compound  symmetry  system  functional  remark  highest zone-center phonon frequency [cm⁻¹]
Ag3FTe  R3, no. 146  -  GGA-PBEsol  without LO-TO splitting  268
Al2N7Sc5  R-3m, no. 166  -  PET-OMAD-S (machine-learned potential)  without LO-TO splitting  699
Al2NP  P-4m2  -  GGA-PBEsol  without LO-TO splitting  621
BaLiSb2Sc  I-4m2, no. 119  -  MACE-MPA-0 (machine-learned potential)  without LO-TO splitting  294
δ-AuSn  -  -  SevenNet-l3i5 (machine-learned potential)  without LO-TO splitting  109
In2Te  C2/m  -  LDA  doubtful; without LO-TO splitting  116
BeCdGeOS3  P1, no. 1  biaxially strained by +2% in the (010) plane  r²SCAN  without LO-TO splitting  781
Bi2CaHfO6  R3, no. 146  -  r²SCAN  without LO-TO splitting  659